DFT results

SevenNet-l3i5+D3(BJ) (machine-learned potential) run on C2BrNO [P-1], at 1.5 GPa (remark: without LO-TO splitting) finished: ω_max(Γ) = 2275 cm-1